Simulation summary

ThLiCsO$_{3}$ in No. 63 by r2SCAN shifted to the HSE06 gap → long-wavelength limit of the optical refractive index n$_{∞}$ 1.81, high-frequency relative permittivity 3.29, index of refraction at 589 nm 1.84, double refraction at long wavelengths 0.097, birefringence at a wavelength of 589 nm 0.103, reciprocal dispersive power 43
RbSrAsS4 in P21/m by r2SCAN+rVV10 shifted to the HSE06 gap → long-wavelength limit of the optical refractive index n$_{∞}$ 2.07, high-frequency relative permittivity 4.28, index of refraction at 589 nm 2.15, double refraction at long wavelengths 0.055, birefringence at a wavelength of 589 nm 0.068, reciprocal dispersive power 18
Rb2La2USe6 in C2/m by r2SCAN+rVV10 shifted to the HSE06 gap → long-wavelength limit of the optical refractive index n$_{∞}$ 2.10, high-frequency relative permittivity 4.42, index of refraction at 589 nm 2.19, double refraction at long wavelengths 0.159, birefringence at a wavelength of 589 nm 0.195, E$_{onset}$ (direct absorption, α = 1/μm) 3.52 eV
chalcopyrite cadmium silicon phosphide by r2SCAN shifted to the HSE06 gap → long-wavelength limit of the optical refractive index n$_{∞}$ 3.02, high-frequency relative permittivity 9.15, index of refraction at 589 nm 3.37, double refraction at long wavelengths 0.042, birefringence at a wavelength of 589 nm 0.027, E$_{onset}$ (direct absorption, α = 1/μm) 2.69 eV; vs experiment: refractive index = 3.414 (at 632.8 nm, in the basal plane, 300 K), size of the birefringence = 0.05 (chalcopyrite, at 1000 nm)